DFT results

monoclinic MgZnBeTe3 (space group Cc) was studied in r2SCAN+rVV10, where its formation energy equals -0.65 eV per atom.
Within r²SCAN, tetragonal Ba2Sc8Ni7Sb8S2 (space group P-4m2) is found to have a formation energy of -1.18 eV per atom.
rhombohedral InGaI3 (space group R-3) was studied in r2SCAN+rVV10, where its formation energy equals -0.51 eV per atom.
Mg3Pd (space group P63/mmc) was studied in r²SCAN, where its formation energy equals -0.39 eV per atom.
Within r²SCAN, orthorhombic YCu6Al6 (space group Immm) is found to have a formation energy of -0.39 eV per atom.
Ru6PdPt6Au8 (space group C2/m) was studied in r²SCAN, where its formation energy equals 0.01 eV per atom.
Within r²SCAN, hexagonal TaW3C4 (space group P63/mmc) is found to have a formation energy of -0.18 eV per atom.
orthorhombic Tl2ThTe3 (space group Pnma) was studied in r2SCAN+rVV10, where its formation energy equals -0.90 eV per atom.
Ti7V2B6C5 (space group Cmmm) was studied in r²SCAN, where its formation energy equals -0.97 eV per atom.
trigonal ZrTa2C3 (space group P-3m1) was studied in r²SCAN, where its formation energy equals -0.83 eV per atom.
rhombohedral W2Ni15AlSb2 (space group R-3m) was studied in r²SCAN, where its formation energy equals -0.09 eV per atom.
Within r²SCAN, trigonal Sc8ThN9 (space group P-31m) is found to have a formation energy of -2.06 eV per atom.